Simulation summary

## CdTe (space group P6422)
r2SCAN+rVV10 and r2SCAN results
vibrational frequency with the highest IR intensity: 141 cm^-1
absolute infrared intensity of the most intense band: 176 km/mol
infrared intensity sum: 324 km/mol
max. polar LO freq.: 168 cm^-1
measured: CdTe (F-43m): zone-centre LO phonon 21.2 meV (300 K)

## Sr2ZnP2 (space group Ibam)
r2SCAN+rVV10 and r2SCAN results
vibrational frequency with the highest IR intensity: 204 cm^-1
absolute infrared intensity of the most intense band: 912 km/mol
infrared intensity sum: 2561 km/mol
max. polar LO freq.: 309 cm^-1

## Zr(SeO3)2 (space group P2_1/c)
r²SCAN results
vibrational frequency with the highest IR intensity: 680 cm^-1
absolute infrared intensity of the most intense band: 2469 km/mol
infrared intensity sum: 10020 km/mol
max. polar LO freq.: 914 cm^-1

## Mg3SiO4F2 (space group Pnma)
r²SCAN results
vibrational frequency with the highest IR intensity: 882 cm^-1
absolute infrared intensity of the most intense band: 636 km/mol
infrared intensity sum: 4898 km/mol
max. polar LO freq.: 1057 cm^-1